DFT results

Q: What does LAK ΔSCF on r2SCAN geometries give for an In atom (with a share of the trapped electrons; neighbours O at 2.13, 2.16, 2.16 and 2.37 Å; nearest metal Zn at 2.58 Å; 4.56 Å from the defect) at interstitial H (charge -1; as a hydroxyl; nearest metals Ga at 2.5 Å, Ga at 2.5 Å, Zn at 2.6 Å, Zn at 3.0 Å and In at 3.3 Å) in amorphous-phase InGaZnO4 (remark: not checked against measurements; a learned potential made the glass; it may ionize in a larger cell; metals trap two of the electrons, and in HSE06 such forms are almost never as stable as charge +1; includes a lasting rearrangement of the glass; without the cell's charged background, about 0.2 eV higher per unit of positive charge)?
A: The ΔBE(In 3d) relative to the In mean in the defect-free film is -0.89 eV.